First-principles data

| compound | symmetry | system | functional | density of electronic states g(E) within roughly 0.2 eV on either side of the Fermi level [states/eV per atom] |
|---|---|---|---|---|
| Ni1 Pt1 Si2 (100) | Pmn21 | film 3.5 angstroms in thickness | DFT (PBE) | 0.609 |